Calculated properties

Task: estimate the r²SCAN result for InIr2Sn3Sr2 in #8.
Answer: reflectance (λ = 450 nm) 43 %, reflectance (λ = 550 nm) 42 %, reflectance (λ = 633 nm) 48 % and reflectance (λ = 650 nm) 49 %

Task: estimate the r²SCAN result for CoPdSn4 in R-3m.
Answer: reflectance (λ = 450 nm) 55 %, reflectance (λ = 550 nm) 50 %, reflectance (λ = 633 nm) 61 % and reflectance (λ = 650 nm) 62 %

Q: What does r²SCAN give for CaIrPtSi2 in #119?
A: The reflectance (λ = 450 nm) is 37 %, the reflectance (λ = 550 nm) is 51 %, the reflectance (λ = 633 nm) is 57 % and the reflectance (λ = 650 nm) is 57 %.

Q: What does r²SCAN give for C2Nb3 in #167?
A: The reflectance (λ = 450 nm) is 49 %, the reflectance (λ = 550 nm) is 55 %, the reflectance (λ = 633 nm) is 58 % and the reflectance (λ = 650 nm) is 57 %.